Computed values

According to PBE0-D3(BJ)//ωB97X-V, gaseous Re(C2H5)Cl4 (remark: the singlet is spin-contaminated, so the true gap may be twice this; strong spin-orbit coupling is left out) has a singlet–triplet splitting E(S) − E(T) of 30.9 kJ/mol.

At the PBE0-D3(BJ)//ωB97X-D3(BJ) level, gaseous Ni(SiHCl2)(dmap) (dmap: 1-dimethylamino-2-propoxide) (remark: a ground state's spin is unsure) shows a singlet–triplet splitting E(S) − E(T) of 19.0 kJ/mol.

According to r2SCAN-D4//ωB97X-D3(BJ), gaseous Mo(SiF2I)I3 (remark: the singlet is spin-contaminated, so the true gap may be twice this) has a singlet–triplet splitting E(S) − E(T) of 63.4 kJ/mol.